Calculated properties

* otherwise clean GaAs(001)-β2(2×4), reaction C2H5* → C2H5(g) (desorption of a radical) at a surface As atom, a neighbouring As bears nothing, the dimer is a top one, 2.55 nm² cell: r2SCAN+rVV10 length of the As-C bond before it breaks 1.97 Å